Computed values

According to PBEsol, a Fe-on-Pt substitution (Fe(Pt)) in Pt2Cu2Al (space group #166) (1 in 14) has an average DOS within approximately ±0.4 eV of the Fermi level of 0.578 states/eV per atom, a spin polarization ratio near the Fermi energy of -8.28 %, a net spin magnetisation per cell of 3.924 μB and a maximum atom-resolved spin moment of 3.132 μB.